* Mg2Cd3Se5 (magnesium cadmium selenide) (I-4m2, tetragonal): HSE06 computed minimum direct energy gap 2.250 eV